DFT results

We ran DFT (r2SCAN) on CuWMoO7 [C2] and found that its energy of formation is -1.86 eV per atom.
When HgCd2ZnSb4 [Pc] is calculated with hybrid DFT (HSE06), the calculated band gap is 0.31 eV.
We ran r²SCAN+rVV10 on hexagonal NbKS<sub>2</sub> [P-6m2] and found that its net moment is 0.00 μB per atom.
We ran DFT (r2SCAN) on orthorhombic InNb<sub>5</sub>TaSb [Pmm2] and found that its density is 9.86 g/cm³, its energy above competing phases is 41 meV/atom, its cohesive energy is 5.81 eV/atom and its states at Fermi level is 1.26 per eV per atom.
We ran DFT (r2SCAN) on BaFe2Sb2 [I4/mmm] and found that its density is 6.30 g/cm³, its energy above competing phases is 130 meV/atom, its cohesive energy is 3.70 eV/atom and its states at Fermi level is 0.07 per eV per atom.
When BaNi12 [P4/mmm] (element: Ba) is calculated with a learned potential, harmonic, on a structure that the potential relaxed and DFT didn't, the lowest optical phonon at Γ (negative if imaginary) by a learned potential is -25 cm⁻¹, the highest phonon at Γ without the LO shift by a learned potential is 303 cm⁻¹, the lowest phonon among the waves that double the cell (negative if imaginary) by a learned potential is -40 cm⁻¹, the most imaginary phonon (negative, or 0 if there is none) by a learned potential is -40 cm⁻¹ and the top of the phonon spectrum by a learned potential is 303 cm⁻¹.
When monoclinic V<sub>4</sub>Nb<sub>6</sub>TiO<sub>14</sub> [C2/c] is calculated with r²SCAN+U, the calculated least direct gap is 1.37 eV.
When orthorhombic Nd<sub>3</sub>Li<sub>4</sub>Ge<sub>4</sub>(1 2 1) surface [Immm] is calculated with DFT (r2SCAN), the surface energy is 1.08 J/m².
We ran DFT (r2SCAN) on tetragonal BiCa<sub>5</sub>LiS<sub>2</sub>F<sub>10</sub>(1 0 5) surface [I4mm] and found that its surface energy is 0.55 J/m².
When Ag2CdSiTe4 [I-4] (temperature: 600, bands: hse06, carriers: holes, doping: 19) is calculated with phonons at Γ and the response to a field (r²SCAN), the static permittivity, as AMSET was given it is 11.4 and the polar phonon's effective energy is 18 meV.
When monoclinic V<sub>3</sub>BiLa<sub>2</sub>O<sub>12</sub> [C2/c] is calculated with DFT (r2SCAN), the energy of formation is -2.88 eV per atom.
We ran r²SCAN+rVV10 on trigonal SnIn<sub>2</sub> [P-3m1] and found that its density is 7.37 g/cm³, its cohesive energy is 2.85 eV/atom and its states at Fermi level is 0.51 per eV per atom.
We ran DFT (r2SCAN) on orthorhombic MnWB<sub>2</sub> [Amm2] and found that its energy of formation is -0.44 eV per atom.
When tetragonal NbZn<sub>2</sub>LaN<sub>4</sub> [I-42m] is calculated with DFT (r2SCAN), the calculated Kane energy of the transition across the least direct gap is 0.34 eV.
We ran DFT (r2SCAN) on tetragonal Os<sub>2</sub>ZrHf [P4/mmm] and found that its volume is 17.3 Å³ per atom.
We ran Boltzmann transport with scattering in proportion to the density of states (r²SCAN's bands fitted to HSE06's, with spin-orbit coupling) on cubic RuPo<sub>2</sub> [Pa-3] (temperature: 600, bands: hse06) and found that its Seebeck coefficient without doping at 600 K, with scattering in proportion to the density of states is -346 μV/K.
When trigonal YSi<sub>3</sub>O [P-3m1] (temperature: 300) is calculated with DFT (r2SCAN), the lattice thermal conductivity along c at 300 K by the Boltzmann equation in r2SCAN is 4.87 W/(m K).
When Mg3VS4 [Pm-3m] (start: r²SCAN) is calculated with G0W0@r²SCAN, the band gap by G0W0 from r2SCAN is 2.77 eV, the least direct gap within one spin by G0W0 from r2SCAN is 2.99 eV, the splitting of the conduction edge between the spins by G0W0 from r2SCAN is 0.00 eV and the splitting of the valence edge between the spins by G0W0 from r2SCAN is 0.00 eV.
We ran DFT (r2SCAN) on monoclinic Ni<sub>2</sub>CaO<sub>4</sub>(1 2 1) surface [P2/c] and found that its surface energy is 0.60 J/m².
When monoclinic TaSbO<sub>4</sub> [Cc] is calculated with r²SCAN with the gap of HSE06, with independent particles, the film's extinction coefficient k at 365 nm is 0.00 and the film's refractive index n at 365 nm is 2.51.
We ran Boltzmann equation in r²SCAN+U on rhombohedral VY<sub>3</sub>O<sub>6</sub> [R-3] and found that its share of the lattice thermal conductivity that is tunnelling between modes at 300 K by the Boltzmann equation in r2SCAN+U is 13.78 % and its mean width of the phonons, as a share of their frequency, at 300 K by the Boltzmann equation in r2SCAN+U is 2.75 %.
We ran DFT (r2SCAN) on orthorhombic Ta<sub>3</sub>AuO<sub>8</sub> [Ibam] and found that its bulk modulus is 244 GPa.
When tetragonal SnMgP<sub>2</sub> [P-4m2] (temperature: 300) is calculated with Boltzmann equation in r²SCAN+rVV10, the mean lattice thermal conductivity in r2SCAN with dispersion forces at 300 K is 27.6 W/(m K), the lattice thermal conductivity in its worst direction at 300 K by the Boltzmann equation in r2SCAN is 22.10 W/(m K), the ratio of the best direction's lattice thermal conductivity to the worst's at 300 K by the Boltzmann equation in r2SCAN is 1.37, the mean width of the phonons, as a share of their frequency, at 300 K by the Boltzmann equation in r2SCAN is 0.70 % and the share of the lattice thermal conductivity that is tunnelling between modes at 300 K by the Boltzmann equation in r2SCAN is 0.16 %.
When monoclinic ZrTlCsTe<sub>2</sub>Se [P2<sub>1</sub>/c] is calculated with DFT (r2SCAN), the bulk modulus is 12 GPa.